{"formula": "Hf3Ta3Si4", "sg": "Amm2, orthorhombic", "xc": "LDA", "density of states within about 0.2 eV of the Fermi level [states/eV per atom]": 0.310}
{"formula": "TaSiC2", "sg": "P-4m2, tetragonal", "xc": "LDA", "density of states within about 0.2 eV of the Fermi level [states/eV per atom]": 0.529, "mean Fermi velocity [10⁵ m/s]": 4.033}
{"formula": "Ti6VCrMn8", "sg": "I4/mmm", "xc": "r²SCAN", "volume [Å³/atom]": 12.5}
{"formula": "Ti2NbSb", "sg": "Ama2, orthorhombic", "xc": "GGA-PBEsol", "volume [Å³/atom]": 17.4}